At the r²SCAN+SOC level, MgZrAg (110) [#129] (d_slab = 11.6 Å) (remark: doubtful: it includes the strain energy of another functional's geometry) shows a surface energy per unit area of 1.4 J/m2.